r2SCAN meta-GGA gives Ba2O6PdZr (space group No. 225) (remark: doubtful) a hole mass (harmonic mean over directions) of 2.603 m_e.